Computed values

La4GaSb in C2/c
functional: HISS
calculated Eg: 0.00 eV